{"formula": "amorphous Ta2O5 with 4.7 OH per nm²", "case": "RuO4 adsorbed, 1.27 nm² cell", "xc": "r²SCAN+rVV10", "remark": "one patch of a glass that a learned potential made; the slab has a lower form", "d(O_ads–Ta_surf), shortest [Å]": 2.48, "Bader charge of the adsorbate [e]": -0.03}